Calculated properties

hydroxylated m-HfO2(-111) with 2.3 terminal OH, 2.3 bridging OH and 2.3 H2O per nm², surface Hf atom (bonded to 7 O, and to F of the adsorbate; 2.4 Å below the adsorbate-free surface's top heavy atom) beside reacted F2 (split into 2 × F (on Hf)), surface concentration Γ = 0.76 nm⁻² by r2SCAN ΔSCF on r2SCAN+rVV10 geometries (remark: its lab check passed, but had no case like this; its calibration, in a metal, may not carry over; other products may be lower; less sure for a transition metal in a compound) => BE(Hf 4f7/2) relative to E_vac of the surface prior to adsorption (single-line experimental calibration) 21.15 eV